DFT results

OH-terminated amorphous InGaZnO4 (6.9 OH nm⁻²), Sn atom (in Br2HOSn; bonded to O and 2 Br, and to 3 O of the surface) of the adsorbed product of the step O-SnBr3* + H2O → O-SnBr2(OH)* + HBr (earlier: SnBr4 binds at O-H and loses Br as HBr), surface concentration Γ = 0.86 nm⁻²
functional: PBEsol ΔSCF on r2SCAN+rVV10 geometries
remark: its lab check passed, but had no case like this; one small patch, and a learned potential made the glass; the surface is metastable, as it has a lower form; its calibration, in a metal, may not carry over; the product may have lower forms
EB(Sn 3d5/2) (adsorbate-free surface E_vac = 0, calibrated to one experimental line): 491.54 eV